DFT results

| Formula | Case | Theory | Remark | Result |
|---|---|---|---|---|
| Si(111) with one H bonded to every outermost Si atom | etch step (*Si)SiBr3 + Br(g) → *Si• + SiBr4(g) (Br• breaking the last Si-Si back bond), 1.15 nm² surface cell | rev-vdW-DF2//r2SCAN+rVV10 | not checked against measurements; without the halogen atom's spin-orbit coupling | pre-reaction adsorption energy, negative for a bound state -0.41 eV; ΔE (separated reactants → separated products) -0.83 eV |
| α-cristobalite SiO$_2$ cut along the (101) plane and hydroxylated to 4.9 Q³ Si–OH groups per nm² | etch step (*O)3Si(SH) + HCl(g) → (*O)3SiCl + H2S(g) (HCl replacing SH), 1.63 nm² surface cell | HSE06-D3(BJ)//r2SCAN+rVV10 with a CCSD(T) cluster correction | not checked against measurements | pre-reaction adsorption energy (negative = favorable) -0.28 eV; ΔE$_{rxn}$ with reactants and products at infinite separation -0.27 eV; reaction energy from separated reactants to adsorbed products -0.73 eV; energy required to desorb the volatile reaction product 0.46 eV |
| bare Si0.5Ge0.5(100), with buckled dimers (p(2×2)) | etch step CCl4(g) → CCl2 (near the surface, with no covalent bond to it) + Cl (on 1 Ge) + Cl (on 1 Si) (CCl4 breaking its C-Cl bond), 1.22 nm² cell | r2SCAN+rVV10 | not checked against measurements; one random arrangement of the alloy | pre-reaction adsorption energy (negative = favorable) -0.49 eV; product energy minus the sum of the isolated reactant energies -1.78 eV |